VAgN$_{2}$ (space group I$\bar{4}$2d, No. 122) / r2SCAN meta-GGA / ρ$_{calc}$ 6.03 g/cc / energy relative to competing phases 297 meV atom⁻¹ / cohesive energy (E$_{coh}$) 4.66 eV per atom
Nb$_{2}$TiZnO$_{8}$ (space group P2, No. 3) / HSE06 hybrid DFT / calculated minimum direct energy gap 4.28 eV
ZnLi$_{2}$I$_{4}$ (space group Pnma, No. 62) / G₀W₀@r2SCAN (with r2SCAN's spin-orbit coupling added) / calculated spin-orbit-corrected G0W0 minimum direct gap 4.97 eV / calculated G₀W₀+SOC gap difference E$_{g}$(direct) − E$_{g}$(fundamental) 0.00 eV
Ni$_{7}$Ca$_{3}$B$_{2}$ (space group R$\bar{3}$m, No. 166) / r2SCAN meta-GGA / ρ$_{calc}$ 5.79 g/cc / energy relative to competing phases -30 meV atom⁻¹ / cohesive energy (E$_{coh}$) 4.58 eV per atom / density of states at the Fermi level 0.21 per eV per atom